DFT results

DFT-LDA run on Pd3In2Sb (Cmcm) finished: electronic density of states near the Fermi level (within about 0.4 eV) = 0.441 states/eV per atom
r²SCAN+SOC run on Ta3Mo (P4/nmm) finished: electronic density of states near the Fermi level (within about 0.4 eV) = 1.066 states/eV per atom
PET-OMat-S (machine-learned potential) run on BaSrGa6AlIn (No. 44) finished: formation enthalpy = -0.38 eV atom⁻¹
DFT-LDA run on CuHg2InS4 (No. 31) finished: calculated occupied-unoccupied gap = 0.000 eV
GGA-PBEsol run on TiTaSe4 (C2/m) finished: formation enthalpy = -0.74 eV atom⁻¹
HSE run on AgAlSiTe4 (No. 82), V_{Si}^{0}, 35-site supercell, all Δμ = 0 relative to the elemental phases (remark: doubtful: it includes the strain energy of another functional's geometry) finished: ΔEf = 2.40 eV
HSE run on MgCdHg2Te4 (No. 160), (11-20) face, film thickness 11.5 Å finished: EA = 3.99 eV
TASK run on TaNb2WS8 (No. 44) finished: electronic density of states near the Fermi level (within about 0.4 eV) = 0.496 states/eV per atom
r²SCAN run on AgHgSBr (Pmma), Te substituting for S, 1 in 8 finished: calculated maximum gap around the Fermi energy = 1.490 eV, calculated occupied-unoccupied gap = 1.490 eV
GGA-PBEsol run on CuCo2As2O8 (No. 2), (0 0 1) face, film thickness 6.2 Å finished: magnetic moment per atom = 0.54 μB/atom
r²SCAN run on La2CoPtO6 (No. 14) finished: wavenumber of the lowest-lying optical phonon at the Brillouin zone centre (negative if imaginary) = 78.15 cm-1
GGA-PBEsol run on Y2ZrP3 (No. 139), (1 0 0) face, film thickness 3.9 Å finished: electronic density of states near the Fermi level (within about 0.2 eV) = 0.284 states/eV per atom
HISS run on BaNbP2O8 (No. 12) finished: electronic density of states near the Fermi level (within about 0.4 eV) = 0.186 states/eV per atom
r²SCAN run on K2TiFeO6 (No. 99) finished: unit cell dimension a = 3.607 Å, unit cell dimension c = 10.60 Å
HSE03 run on Nb2C (No. 164) finished: electronic density of states near the Fermi level (within about 0.4 eV) = 0.339 states/eV per atom
r²SCAN run on Hg3ZnSe4 (No. 121), (1 0 0) face, film thickness 9.0 Å finished: EA = 5.14 eV
HSE run on Rb2CuAuCl2Br4 (No. 139), (1 0 0) face, film thickness 11.1 Å finished: EA = 5.31 eV
HSE12+SOC run on barite (BaSO4), (1 0 0) face, film thickness 13.3 Å finished: calculated band-gap energy = 6.16 eV
r²SCAN-L run on Na4AgI5 (No. 166) (remark: doubtful: it includes the strain energy of another functional's geometry) finished: formation enthalpy = -1.31 eV atom⁻¹
r²SCAN run on Hf3Zr4TiN8 (No. 8), V_{N}^{0} (site 8 of 8), calculated in a cell of 48 atoms finished: electronic density of states near the Fermi level (within about 0.4 eV) = 0.333 states/eV per atom
DFT-LDA run on VB3 (No. 12), (0 0 1) face, film thickness 5.5 Å finished: calculated band-gap energy = 0.00 eV
MACE-MPA-0 (machine-learned potential) run on Rb5KAsBi (No. 156) finished: volume per atom = 47.5 Å³/atom
GGA-PBEsol run on Ti4GaAlN2 (No. 187), V_{Ti}^{0} (site 1 of 2), calculated in a cell of 32 atoms finished: electronic density of states near the Fermi level (within about 0.4 eV) = 0.432 states/eV per atom
GGA-PBEsol run on B4AlP3As2 (No. 44) finished: volume per atom = 14.0 Å³/atom